First-principles data

Within r2SCAN meta-GGA, SrLa2F8 (Cm) (remark: elastically unstable) is found to have a density ρ of 5.06 g/cm3.

Within r2SCAN+rVV10, triclinic C32H28N10O4S2 (No. 2) is found to have a nearest-neighbour bond length d(H–N) of 1.01 Å, a nearest-neighbour bond length d(C–H) of 1.08 Å, a C–C nearest-neighbor distance of 1.21 Å, a nearest-neighbour bond length d(C–N) of 1.33 Å and a nearest-neighbour bond length d(O–S) of 1.44 Å.